Simulation summary

Within r2SCAN+rVV10, the band of the Si-H stretch of SiH bonded to three Si (one mode per cell) at the reacting site after the step SiH3CH3(g) → SiH2CH3* + H* (at the two atoms of one dimer (bare Si and bare Si)) on clean (2 × 1) Si(001) surface (2.4 nm² cell) (remark: the product may have lower forms) is found to have an average length of the bonds undergoing the stretching vibration of 1.494 Å and a Cartesian interatomic force constant along the bond of 16.0 eV/Å².
The band of the antisymmetric C-H stretch of CH2 bonded to C and N (2 modes per cell) at the reacting site before the step O-H* + O-Hf(NEtMe)3* → (O)2Hf(NEtMe)2* + HNEtMe (earlier: Hf(NEtMe)4 binds at O-H and loses NEtMe as HNEtMe) on amorphous SiO2 with 4.1 OH per nm² (1.5 nm² cell) was studied in r2SCAN+rVV10 (remark: one small patch, and a learned potential made the glass), where its average length of the bonds undergoing the stretching vibration equals 1.102 Å and its Cartesian interatomic force constant along the bond equals 27.3 eV/Å².